Calculated properties

crystal & space group & case & theory & remark & mean electron effective mass [m_e] \\
\hline
Zn$_{3}$S$_{2}$Te & P6$_{3}$mc & - & r²SCAN+D3(BJ)+SOC & - & 0.16 \\
Rb$_{2}$SnZn$_{2}$Te$_{4}$ & C2/m & - & PBEsol & doubtful & 0.40 \\
GaAl$_{3}$P$_{2}$Sb$_{2}$ & Cm & - & PBEsol & - & 0.21 \\
LaO$_6$SbSn & P-31m & - & PBEsol & - & 0.55 \\
MgI$_{2}$ & P3m1 & two-dimensional crystal, 4 layers thick & rVV10 & - & 0.41 \\
Li$_{4}$Ge$_{2}$S$_{3}$O$_{3}$ & P1 & - & HSE06 & - & 0.43 \\
VTe$_{2}$H & R3m & two-dimensional crystal, 3 layers thick & HISS & - & 0.48 \\
Cs$_{3}$AgO & P6$_{3}$/mmc & - & r2SCAN & doubtful & 0.65 \\
Sn$_{2}$S$_{3}$Se & P-1 & - & r²SCAN+D3(BJ) & doubtful: differences from other cells or methods may come from unequal k-meshes, smearings or other settings & 0.38 \\
KNaTeBr$_{6}$ & P312 & - & PBEsol & - & 1.37 \\
AuAlS2 & P2/c & - & LDA & - & 0.26 \\
MgBeZn2Te4 & P3m1 & - & PBEsol & - & 0.13 \\
AlSe & Cmcm & - & r²SCAN+D3(BJ) & doubtful & 0.47 \\
Ba$_{8}$As$_{4}$SeS & F-43m & - & HLE17 & - & 0.69 \\
ordered Sb2S0.5Se0.5Te2 & Cm & nanosheet, 2 monolayers & rev-vdW-DF2 & - & 0.11 \\
CsHF2 & C2/m & - & PBEsol & - & 0.56 \\
Rb$_{2}$PdH$_{2}$ & I4/mmm & - & HSE06 & - & 0.36 \\
Ta4Ru2NiPdSn4 & I-4 & - & HSE12s & - & 0.51 \\
BiRhBr$_{6}$ & C2 & two-dimensional crystal, 2 layers thick & TM & - & 5.34 \\
FrNa$_{2}$P & Pmmn & - & SCAN+rVV10 & - & 0.11 \\
Al$_{5}$P$_{4}$Sb & I-4 & - & SCAN+rVV10 & doubtful & 0.32 \\
ScOCl & Pmmn & two-dimensional crystal, 1L nanosheet & rVV10 & - & 1.29 \\
K2AuBr5 & I4mm & - & PBEsol & doubtful & 0.42 \\
Zr$_{4}$CuAu$_{3}$AlGa$_{3}$ & R3m & - & r2SCAN & doubtful: the gap is so narrow that the bands may be inverted & 0.27 \\